DFT results

We ran rev-vdW-DF2 on the band of the Si-H stretch of SiH bonded to two Cl and Ge (one mode per cell) at the reacting site after the step SiH2Cl2(g) → SiHCl2* + H* (at neighbouring atoms of two dimers in one row (bare Ge and bare Ge)) on clean (2 × 1) Si(001) surface (A_cell = 2.4 nm²) (remark: not checked against measurements; the product may have lower forms) and found that its infrared intensity (per cell, field normal to the surface) is 12 km/mol.

We ran rev-vdW-DF2 on the band of the rock of NH2 bonded to Si (2 modes per cell) at the reacting site before the step N-H* + SiMe3Cl → N-SiMe3* + HCl on (0001) surface of β-Si3N4 bearing 6.0 NH2 and 6.0 NH per square nanometer (A_cell = 1.5 nm²) (remark: not checked against measurements) and found that its infrared intensity (per cell, field normal to the surface) is 1.8 km/mol.

We ran PBEsol on the band of the rock of CH3 bonded to Si (mixed with the antisymmetric Si-C stretch of CH3 bonded to Si; skeletal bend at Si bonded to three C and O; the 2nd highest in wavenumber of 3 such; 8 modes per cell) on (101)-oriented α-cristobalite SiO2 with 2.4 O–TMS and 2.4 OH surface groups per 100 Å² (A_cell = 1.6 nm²) (remark: not checked against measurements; one of several forms of this termination; rough, from few k-points) and found that its infrared intensity (per cell, summed over both in-plane directions) is 270 km/mol.

When the band of the antisymmetric N-H stretch of NH2 bonded to N and Ru (one mode per cell) at the reacting site after the step N2H4 → NHNH2* + H* (N2H4 dissociates at a bond to H) on clean Ru(0001) surface (A_cell = 1.0 nm²) is calculated with PBEsol (remark: not checked against measurements; the product may have lower forms), the infrared intensity (per cell, field normal to the surface) is 0.0 km/mol.